First-principles data

Compound, Space group, Case, Method, Remark, Result
an interstitial O2 molecule in amorphous In-Ga-Zn oxide (In:Ga:Zn = 4:2:3), -, "at a site beside a void where it rests at charge 0 as a triplet O2 molecule, with O bonded to no metal, and O bonded to In at 2.59 Å", r²SCAN, "a learned potential made the glass; not checked against measurements, and a related check on crystals missed; one site in one model", (0/2−) defect level below the bottom of the conduction band 0.45 eV
the aqueous cleavage of the Si-Si bond of Si(OH)3-SiH3 (a cluster model of silicon) by HF2⁻ with NH4⁺, -, "3 further explicit waters, etchant at 1 mol/L, its parts already together, associative path", LC-ωPBE-D3(BJ)/SMD//B3LYP-D4, this method missed its lab check, "Gibbs energy of activation at 25 °C taken as the largest increase from the reactants or any preceding minimum 99.4 kJ/mol; log10 k (Eyring, per bond, k in s⁻¹, 25 °C, 1 M preassociated etchant) -4.6"
an isolated pair of neutral H and Se atoms, -, "lowest electronic state found, relative to the separate atoms", scalar-relativistic r²SCAN, not checked against measurements, interatomic potential energy U(r) at r = 0.6 Å 47.10 eV; interatomic potential energy U(r) at r = 0.7 Å 26.84 eV; interatomic potential energy U(r) at r = 0.8 Å 14.40 eV; interatomic potential energy U(r) at r = 0.9 Å 6.768 eV; interatomic potential energy U(r) at r = 1 Å 2.131 eV; interatomic potential energy U(r) at r = 1.1 Å -0.625 eV
Pt lattice-matched in-plane to an Ir(100) substrate, -, -, RPBE, the same calculation in r2SCAN+rVV10 missed its lab check on wetting, "differential formation energy per atom of monolayer 1, unstrained bulk metal reference (wetting if negative) -0.50 eV; energy cost per atom of growing monolayer 2 from strain-free bulk metal 0.03 eV; energy cost per atom of growing monolayer 3 from strain-free bulk metal 0.07 eV; difference in surface energy between the 1 ML-covered and clean substrate, film atoms referenced to the bulk metal -1.07 J m⁻²; Eb per atom at 1 ML vs. free atoms (positive = bound) 5.33 eV; ΔE_bury per atom (first ML beneath one substrate layer) 0.81 eV"
gas-phase dissociative electron attachment e⁻ + ZrCp(OH) → ZrCp⁻ + OH, -, -, r²SCAN-D4//ωB97X-D3(BJ), not checked against measurements, thermodynamic threshold energy at 0 K 4.87 eV
alpha-quartz SiO2, P3221, "Bi on Si's site, net spin 0 μB at charge +1 and 1 μB at charge 0", r²SCAN + one-dimensional multiphonon theory with HSE06 coupling, "such values missed their lab check badly, and real capture can be far faster", "direct non-radiative multiphonon capture cross-section for holes at 300 K, defect initially in charge state 0 3.2e-15 cm²"
amorphous Al2O3 with 7.2 OH/nm², -, "reaction Mo(CO)6 → Mo(CO)5* + CO at a full inhibitor layer of benzenethiol (bound by PhSH + OH* → C6H5S* + H2O; 2.7 per nm²), less one molecule per cell,, 1.11 nm² supercell, gas pressure 10 Pa", transition-state theory on r²SCAN+rVV10, not checked against measurements; one patch of a glass that a learned potential made; the slab has a lower form; with estimated vibrations, "log10 of the net rate per site in s⁻¹ at 150 °C, ignoring competing reactions -11.0; log10 of the net rate per site in s⁻¹ at 250 °C, ignoring competing reactions -9.0; log10 of the net rate per site in s⁻¹ at 350 °C, ignoring competing reactions -7.6"
hafnon (hafnium orthosilicate), -, "silicon-on-hafnium antisite (SiHf), charge -1, spin 1/2, about C1 symmetry, nucleus: O with 2 Si at 1.65 to 1.75 Å and 1 Hf at 2.35 Å, 1.75 Å from the atom with the most spin", HSE06, -, a_iso(¹⁷O) -78.2 MHz; b(¹⁷O) in A∥ = a + 2b -7.68 MHz; CQ(¹⁷O) -5.03 MHz; η_EFG 0.69; Voronoi spin population of the atom 0.049 electrons; spin-up minus spin-down s occupation in the atom's PAW sphere 0.009 electrons
interstitial O at the Al3Sc(111)/Ti-terminated TiN(111) coincidence interface, -, "one solute atom per 0.87 nm², with TiN strained -3.4% and -3.4% to fit a 1:4 surface-cell match at 0° rotation", PBEsol, "not checked against measurements; an idealized interface, with no sites tried inside the TiN", "segregation energy at the most stable site, relative to an interstitial site in bulk Al3Sc (negative = favourable) -0.46 eV"
fluorine substituting for oxygen in amorphous indium gallium zinc oxide (In:Ga:Zn = 3:1:1), -, "O site with d(O–Zn) = 2.07 Å and d(O–In) = 2.12, 2.16, 2.22 Å in the defect-free cell, εF at CBM, μ = ½E(F2) and ½E(O2)", HSE06 (relaxed in HSE06), a learned potential made the glass; not checked against measurements; one site in one model, E^f (q = +1) -0.86 eV
amorphous HfO2 with 6.7 OH per nm², -, "reaction [C2H5S]* + HfCl4 → Cl* + [C2H5S]HfCl3 at a full inhibitor layer of ethanethiol (bound by EtSH + OH* → C2H5S* + H2O; 3.3 per nm²), less one molecule per cell,, 1.19 nm² cell", HSE06-D3(BJ)//r²SCAN+rVV10, "not checked against measurements; from a constrained structure, not a true saddle; one patch of a glass that a learned potential made; the true top may be higher", TS energy relative to separated reactants -1.24 eV; barrier height measured from the adsorbed state 1.13 eV
Hf-substituted wurtzite Al0.75Sc0.25N (cation-site fraction 6.25%) with compensating cation vacancies (cation-site fraction 2.08%), -, "(0001) layer biaxially strained by +2%, one quasi-random Al32Sc12Hf3N48 structure, one polar domain", r²SCAN, not checked against measurements, "31 component of the piezoelectric stress tensor e -0.58 C/m²; 15 component of the piezoelectric stress tensor e -0.08 C/m²; e31,eff of a substrate-clamped thin film -2.78 C/m²"
gas-phase reaction SiI3OCH(CH3)2 → CH3CHCH2 + SiI3OH, -, -, PBE0-D3(BJ), the same calculation in ωB97M-V missed its lab check on main-group barriers, "enthalpy of activation at 298 K for a single step 211.1 kJ/mol; ΔS‡(298 K, 1 bar), single step 16 J/(mol K)"
3C-silicon carbide, -, "tantalum dopant on a carbon site (TaC), BTE-RTA, T = 300 K, n_def = 1 × 10^20 cm^-3, charge q = +3, Ta relaxed into a vacancy–Ta_i-like complex, phonon–electron scattering omitted", HSE06 (partly with r²SCAN force constants) + T-matrix and Boltzmann transport, the same calculation in r2SCAN missed its lab check on dopants that give free carriers; the defect's scattering is probably a little low; may not be converged in the phonon mesh, ν at 50% cumulative κL 1.9 THz; phonon mean free path Λ corresponding to a normalized cumulative thermal conductivity of 50% 1600 nm
gas-phase dissociative electron attachment e⁻ + WCp2H2 → WCp2H⁻ + H, -, -, ωB97M-V//ωB97X-D3(BJ), not checked against measurements, thermodynamic threshold energy at 0 K 2.57 eV
"S-covered Ru(0001) at a coverage of 11.9 S atoms/nm², starting from the clean surface", -, in-plane supercell area: 0.76 nm2, r²SCAN+rVV10, "a rebuilt layer, which a real surface needn't reach", "Q_Bader (mean, before modification) of surface Ru that ends up bonded to 1 added S -0.01 e; ⟨q_Bader⟩ after modification, surface Ru coordinated by 1 added S 0.15 e; initial mean bond distance to back-bonded Ru neighbours, intact bonds, for surface Ru that takes up 1 added S 2.659 Å; average backbond length to Ru after the modification for surface Ru bound to 1 of the added S (intact backbonds only) 2.692 Å"
OH⁻ attack on cluster-modeled low-k organosilicate (SiF3-CH3) in water with Si-C bond rupture, -, "1 further explicit water, etchant at 1 mol/L, associative path", PBE0-D3(BJ)/SMD//B3LYP-D4, "this method missed its lab check; with so few waters the separated reactants lie too high, so the etchant seems too reactive", "Gibbs free energy of the reactant complex relative to the separated reactants at 25 °C 31.2 kJ/mol; free energy of TS1 (Si–O formation with H transfer) relative to the isolated reactants at 25 °C 35.1 kJ/mol; G(adduct intermediate) − G(separated reactants) at 25 °C -67.5 kJ/mol; Gibbs energy of the second transition state relative to the separated reactants (Si-O forms, Si-C breaks and H transfer, 25 °C) 73.2 kJ/mol; relative free energy of the product complex (PC) at 25 °C, with the sum of the isolated reactants set to zero -165.5 kJ/mol"
wurtzite GaN with compensating vacancies on 2.08% of the cation sites and compensating vacancies on 2.08% of the N sites, -, "stress-free, Ga47N47 cell, lowest unconstrained path found for polarization reversal in 48 formula units", LDA, not checked against measurements, barrier height for polarization switching 104.4 meV per formula unit
antiparallel bilayer of MoS2 in AbA CbC stacking, -, "stacking listed bottom to top, anions in uppercase", HSE06 on r²SCAN+rVV10 geometries, not checked against measurements, Ev(Γ) vs. top-surface vacuum level -5.986 eV; contribution of layer 1 from the bottom to the valence band maximum 50 %; contribution of layer 2 from the bottom to the valence band maximum 50 %; vacuum-aligned CBM at K (top-side vacuum reference) -4.222 eV; layer-projected weight of the conduction band minimum (CBM) on layer 1 from the bottom 50 %; layer-projected weight of the conduction band minimum (CBM) on layer 2 from the bottom 50 %
(111) face of silicon capped with bromine atoms, -, "reaction H2(g) + Br* → H* + HBr(g) (exchange with a surface group; the two bonds swap partners) at a surface Si atom, 1.15 nm² simulation cell", transition-state theory on HSE06-D3(BJ)//r²SCAN+rVV10 with a CCSD(T) cluster correction, not checked against measurements; a higher saddle may lie on the way, "log₁₀ of the rate of crossing the barrier from the gas, per free site, in s⁻¹, at p = 1 Torr and T = 400 °C -15.0; log₁₀ of the rate of crossing the barrier from the gas, per free site, in s⁻¹, at p = 1 Torr and T = 600 °C -10.6; log₁₀ of the rate of crossing the barrier from the gas, per free site, in s⁻¹, at p = 1 Torr and T = 800 °C -7.9; log₁₀ of the rate of crossing the barrier from the gas, per free site, in s⁻¹, at p = 1 Torr and T = 1000 °C -6.0"
InGaZnO4 in the R3m structure with 25% Sc occupancy of the Zn positions (dopant density 3.1×10²¹ cm⁻³), -, "ordered uncharged dopants in a crystal with separate gallium and zinc layers, r2SCAN-optimized lattice of the undoped material, spin-orbit effects ignored", TASK on r²SCAN geometries, not checked against measurements, theoretical EC − EV of the undoped host 2.669 eV
"rearranged form of bare β-Si3N4(0001), after replacing 2 N by 3 O at 0.7 places per nm²", -, in-plane supercell area: 1.50 nm2, RPBE//r²SCAN+rVV10, -, "change in vacuum level on surface modification, aligned to the potential in the slab interior 0.06 eV"
elementary step *Al(CH3CH(CH2)CH3)(Me-amd) → *Al(Me-amd) + *CH3CH(CH2)CH3 over Al/Ni-terminated NiAl(110), -, "Me-amd: N,N'-dimethylacetamidinate", optB88-vdW//rev-vdW-DF2, this method puts whole depositions too far uphill, "energy change of the surface reaction, each species adsorbed on its own 0.80 eV"
non-crystalline In–Ga–Zn oxide with [In]:[Ga]:[Zn] = 2:1:1, -, "O atom (bonded to 3 In and 1 Zn; 2.74 Å from the defect) at an O vacancy holding two H (charge +2; as one H on metal and a hydroxyl; the missing O was bonded to 4 In; nearest metals In at 2.0 Å, In at 2.3 Å, In at 2.4 Å, In at 2.7 Å and In at 3.6 Å)", LAK on r²SCAN geometries, such values missed their lab check; a learned potential made the glass, ¹⁷O NMR quadrupolar coupling parameter C_Q 2.84 MHz
N_O in a-In2O3, -, "fourfold oxygen site, In–O bonds of 2.12, 2.13, 2.26 and 2.36 Å before substitution, εF at the CBM, ½N2 and ½O2 as references", HSE06, "a learned potential made the glass; not checked against measurements, and a related check on crystals missed; one site in one model", E^f (q = +1) 5.20 eV; E^f (q = -1) 4.24 eV
system of two uncharged Hf atoms in free space, -, "energies in the center-of-mass system, collision at zero impact parameter, lowest state found", scalar-relativistic Hartree-Fock, not checked against measurements, apsis of the collision at 300 eV 0.972 Å; apsis of the collision at 1000 eV 0.747 Å; apsis of the collision at 3000 eV 0.570 Å
InGaZnO4, P2/m, "vacancy of Ga, with its cations ordered, net spin 1 μB at charge -2 and 0 μB at charge -3", HSE06, "one charge is never the lowest (negative U); the same atoms are lower as another defect; the carrier changes its orbital on the way; such barriers missed their lab check, and real ones can be far lower", "Eb,n (classical, CC diagram, q = -2 before capture) 0.00 eV; activation barrier for capture of an electron at charge -2, Marcus model 0.03 eV; activation barrier for capture of a hole at charge -3, Marcus model 0.09 eV"
ion-pair production in the gas phase (e + SiH2(OH)2 → SiH2(OH)⁺ + OH⁻ + e), -, -, ωB97M-V//ωB97X-D3(BJ), not checked against measurements, thermodynamic threshold energy at 0 K 11.09 eV
surface dissociation step CoH(PF3)2* + * → Co(PF3)2* + H* on Co/Si-terminated CoSi(100), -, -, harmonic transition-state theory on r²SCAN+rVV10//rev-vdW-DF2, the same calculation in rev-vdW-DF2 missed its lab check on barriers; the slab's lower magnetic state isn't used, log10 kf(200 °C) in s⁻¹ 8.4; log10 kf(300 °C) in s⁻¹ 9.3; log10 kf(400 °C) in s⁻¹ 10.0
the reaction CH3C(CH2)N* → CH3C(CH)N* + H* on Al-terminated Al3Ta(110), -, -, rev-vdW-DF2, this method missed its lab check, forward activation barrier from the adsorbed reactant 1.36 eV
Cu, Fm-3m, "B-N pair (interstitial B and interstitial N), 108-site supercell, 1.37 Å apart, sharing 3 host neighbours, B beside 6 Cu, N beside 4 Cu", RPBE on rescaled r²SCAN geometries, not checked against measurements; the lone B has another site of nearly the same energy, "E_bind (> 0 attractive, < 0 repulsive) 0.547 eV"
MgCl2 (10-14), -, "reaction Mg(PMe3)* + PMe3(g) → Mg(PMe3)2* at a top Mg atom (originally bonded to 5 Cl), in-plane supercell area: 1.56 nm2", HSE06-D3(BJ)//r²SCAN+rVV10, not checked against measurements; a state may be metastable, ΔE_uptake of the ligand -0.36 eV